MACE-MPA-0 (machine-learned potential) predicts that VTiTaGe3 in Imm2 (10 GPa) has a mean atomic volume of 15.8 Å³ per atom.
WC gives CuAlF6 in P-3 (remark: doubtful: it includes the strain energy of another functional's geometry) a formation energy from the elements of -2.42 eV per atom.
DFT (PBEsol) gives HfCuIr2Co2Al2 in P-4m2 a mean atomic volume of 13.2 Å³ per atom.
DFT-LDA gives ScWN3 in R3c (remark: doubtful: it includes the strain energy of another functional's geometry) a formation energy from the elements of -1.27 eV per atom.